tetragonal cerium iridium aluminum silicide (CeIrAl4Si2) (P4/mmm) was studied in DFT-LDA (remark: doubtful: the average over energy may be far from the value at the Fermi level itself, and can even change the other way), where its density of states within about 0.2 eV of the Fermi level equals 1.077 states/eV per atom. Within sX-LDA, cubic intermetallic Pt2In (Fm-3m) (at 15 GPa) is found to have a density of states within about 0.2 eV of the Fermi level of 0.154 states/eV per atom and a mean Fermi velocity of 16.11 10⁵ m/s. tetragonal intermetallic Zr5MnRh4 (P4/mmm) was studied in DFT (r2SCAN) (remark: doubtful), where its density of states within about 0.2 eV of the Fermi level equals 0.727 states/eV per atom. Hf2NiSi2 (C2/m) (+2.4% biaxial strain in the (001) plane, other dimensions held) was studied in DFT (PBEsol), where its density of states within about 0.2 eV of the Fermi level equals 0.544 states/eV per atom, its energy relative to the unstrained cell equals 20.80 meV/atom and its mean in-plane stress, positive in tension equals 8.596 GPa. Within revTPSS, monoclinic hafnium zirconium titanium silicide (Hf2ZrTiSi4) (Pm) (-3% uniaxial deformation along [100]) is found to have a density of states within about 0.2 eV of the Fermi level of 0.249 states/eV per atom. rhombohedral intermetallic La4Ag2PbGa (R-3m) (+3.6% [11-20] uniaxial strain, lateral dimensions fixed) was studied in DFT (PBEsol), where its density of states within about 0.2 eV of the Fermi level equals 0.983 states/eV per atom, its energy relative to the unstrained cell equals 7.839 meV/atom and its uniaxial stress, positive in tension equals 2.495 GPa. Within DFT (PBEsol), rhombohedral tin silicide (Sn3Si2) (R-3m) (at 1 GPa) is found to have a density of states within about 0.2 eV of the Fermi level of 0.075 states/eV per atom. tetragonal niobium sulfide (Nb5S2) (I4/mmm) was studied in rVV10, where its density of states within about 0.2 eV of the Fermi level equals 0.736 states/eV per atom, its shear modulus (Hill average) equals 42.90 GPa, its Young's modulus (Hill average) equals 111.8 GPa, its elastic constant C11 equals 253.9 GPa, its elastic constant C12 equals 121.0 GPa and its elastic constant C13 equals 43.54 GPa.